Calculated properties

Hf(NH₂)Br* dissociation into HfBr* and NH₂* on the Hf/N-terminated HfN(100) surface
functional: rev-vdW-DF2
breaking Hf-N bond distance at the TS: 3.22 angstrom
abs(ν_imag) at the TS, rigid slab: 133 cm^-1
transition-state net Bader charge of the adsorbate: -0.65 e
ZPVE correction to the forward barrier height: -0.01 eV